formula	space group	case	functional	remark	work function [eV]	observed
elemental rhodium	Fm-3m, #225	(701) face, miscut from (100), without reconstruction	LDA on rescaled PBEsol geometries	not checked against measurements	5.30	Rh (fcc, Fm-3m): work function 4.8 eV (photoelectric)
aluminium	Fm-3m, #225	(100) face, no reconstruction	r²SCAN+rVV10 on rescaled PBEsol geometries	not checked against measurements	4.41	work function 4.3 eV (single crystal, (100) face, photoelectric threshold)